Computed values

At the r²SCAN+U level, Ca2NiO6Sb in P-1 shows a calculated density of 5.20 g/cm³ and a formation energy ΔE_cp relative to the most competing phases of 43 meV atom⁻¹.
According to r2SCAN meta-GGA, SbVZr in I4/mmm has a calculated density of 7.49 g/cm³, a formation energy ΔE_cp relative to the most competing phases of 45 meV atom⁻¹, an atomisation energy per atom of 4.84 eV/atom and a DOS at E_F of 0.57 per eV per atom.
According to DFT (PBE), palladium dichloride in P-3m1 has a calculated density of 3.39 g/cm³, a formation energy ΔE_cp relative to the most competing phases of -545 meV atom⁻¹ and an atomisation energy per atom of 2.73 eV/atom. As measured, PdCl2 (orthorhombic, Pnnm) has a density of 4 g/cm³ (291 K). As measured, PdCl2 (phase not stated) has a cohesive energy of 2.83 eV per atom (heats of formation).
According to r2SCAN meta-GGA, NaFe(SeO3)2 in P21/c has a largest atomic magnetic moment of 3.95 μ_B, a J_s of 0.00 T and an energy gain of the FM state over the most stable alternative spin configuration of -9 meV per magnetic atom.
According to r²SCAN+U, ClF2V in Cc has a V/N of 16.3 Å³/atom.
At the HSE06 hybrid DFT level, BiBO3 in R3c shows a magnetization M of 0.00 Bohr magnetons per atom.
At the r²SCAN+rVV10 level, BrLuTe in P4/mmm shows a magnetization M of 0.00 Bohr magnetons per atom.
According to r²SCAN+U, Fe3(OH)F5 in P1 has a theoretical lowest direct bandgap of 2.72 eV.
According to r2SCAN meta-GGA, FeZn3 in Pm-3m has a largest atomic magnetic moment of 2.55 μ_B, a J_s of 0.50 T, a magnitude of the spin polarisation P at the Fermi energy of 26 % and an energy gain of the FM state over the most stable alternative spin configuration of 39 meV per magnetic atom.
According to HSEsol, Ra2SnBr3Cl3 in P21/c has a theoretical lowest direct bandgap of 4.30 eV, a theoretical band gap including spin-orbit coupling of 4.18 eV, a calculated density of 5.44 g/cm³ and a formation energy ΔE_cp relative to the most competing phases of 16 meV atom⁻¹.
At the r2SCAN meta-GGA level, LaMgZn2 in Cmcm shows a V/N of 23.0 Å³/atom.
According to r²SCAN linear response, Monte Carlo, CoFeGeRu in F-43m (transition: Curie) has a linear-response Curie temperature T_C of 1213 K.